DFT results

With DD-r2SCANH with spin-orbit coupling, we obtain for Al2SbP (space group R3m) a computed band gap E_g of 1.10 eV.
Calculations on Pb15MgTe16 (space group Im-3m, no. 229) with HSEsol yield a computed band gap E_g of 1.02 eV.
With r2SCAN meta-GGA, we obtain for Mg15AuHf8O32 (space group P1) a computed band gap E_g of 0.96 eV.
With r2SCAN meta-GGA, we obtain for Dy2Ta3Ge4 (space group Pnma, no. 62) (remark: 4f levels left out) a computed band gap E_g of 0.00 eV.
With HSEsol, we obtain for Ag4Zn7BeIn4Te16 (space group I-4, no. 82) a computed band gap E_g of 1.57 eV.
With G0W0 with spin-orbit coupling, we obtain for FeAsSe (space group P21/c, no. 14) a computed band gap E_g of 0.74 eV. As measured, FeAsSe (P21/c) has a band gap of 0.6 eV (arsenopyrite type, ceramic, thermal gap, from data at 600-900 K, resistivity versus temperature).
With HSE06 hybrid DFT, we obtain for AgPtSbS2 (space group Cmc21) a computed band gap E_g of 0.72 eV.
Calculations on Y2Zr3Ge4 (space group Pnma, no. 62) with r2SCAN meta-GGA yield a computed band gap E_g of 0.00 eV.
With HSE06 hybrid DFT, we obtain for Pb7Sn8MoTe16 (space group Fmm2, no. 42) a computed band gap E_g of 0.00 eV.
With HSE06 hybrid DFT, we obtain for Sr2SnSe4 (space group Ama2) a computed band gap E_g of 2.87 eV.
Calculations on half-Heusler ZrIrAs (space group F-43m) with r2SCAN meta-GGA yield a computed band gap E_g of 0.67 eV.
With r2SCANh, we obtain for Be15ZnSi16As32 (space group I-4, no. 82) a computed band gap E_g of 1.76 eV.
Calculations on CrFeCo4Al2 (space group R-3m) with r2SCAN meta-GGA yield a computed band gap E_g of 0.00 eV.
With r2SCAN+rVV10, we obtain for HgCd4Se4S (space group Imm2, no. 44) a computed band gap E_g of 0.71 eV.
Calculations on BiMoO4 (space group P2/c, no. 13) with HSE06 hybrid DFT yield a computed band gap E_g of 1.52 eV.
Calculations on Ta3Al2C (space group P4132, no. 213) with HSE06 hybrid DFT yield a computed band gap E_g of 0.00 eV.
With r2SCAN meta-GGA, we obtain for Pd2Au (space group C2/c, no. 15) a computed band gap E_g of 0.00 eV.
Calculations on Ca3Co(CN)3 (space group P63/m, no. 176) (start: r²SCAN) with GW (G0W0@r2SCAN) yield a computed band gap E_g of 2.06 eV.
With r2SCAN+rVV10, we obtain for SrSm2S2F4 (space group I4/mmm, no. 139) (remark: 4f levels left out) a computed band gap E_g of 2.07 eV.
With HSE06 hybrid DFT, we obtain for Bi2NiO6 (space group P42/mnm) a computed band gap E_g of 0.78 eV.
Calculations on MnGe15Te8Se8 (space group P1) with HSE06 hybrid DFT yield a computed band gap E_g of 0.90 eV.
With r2SCAN meta-GGA, we obtain for RbGdHgSe3 (space group Cmcm) a computed band gap E_g of 1.77 eV.
Calculations on AgIn3As2S2 (space group P-4m2, no. 115) with HSE06+D3 yield a computed band gap E_g of 0.79 eV.
Calculations on MgTaPt6 (space group Fm-3m, no. 225) with r2SCAN meta-GGA yield a computed band gap E_g of 0.00 eV.
Calculations on ZnSnSbP (space group Cc, no. 9) with r2SCAN+rVV10 yield a computed band gap E_g of 0.59 eV.
Calculations on ScNbN2 (space group Pnma) with HSE06 hybrid DFT yield a computed band gap E_g of 0.00 eV.
Calculations on Cd12Zn3SiSe16 (space group I-43m, no. 217) with r2SCAN+rVV10 yield a computed band gap E_g of 0.72 eV.
Calculations on Li2In3SbO8 (space group P4332, no. 212) with HSE06 hybrid DFT yield a computed band gap E_g of 3.84 eV.
Calculations on Li3Sb17S27 (space group P1) with an optimally tuned hybrid with spin-orbit coupling yield a computed band gap E_g of 1.40 eV.
With r2SCAN+rVV10, we obtain for CsBi4Se7 (space group C2/m, no. 12) a computed band gap E_g of 1.09 eV.
With r2SCAN meta-GGA, we obtain for CaPd3Sb2 (space group C2/m, no. 12) a computed band gap E_g of 0.00 eV.
Calculations on CaAgF4 (space group I4/mcm, no. 140) with r2SCAN meta-GGA yield a computed band gap E_g of 1.41 eV.